Computed values

| formula | space group | method | volume [Å³ per atom] |
|---|---|---|---|
| CoAgAl | P3m1 | PBEsol | 14 |
| Fe<sub>2</sub>AlSi | P4/mmm | r2SCAN | 11 |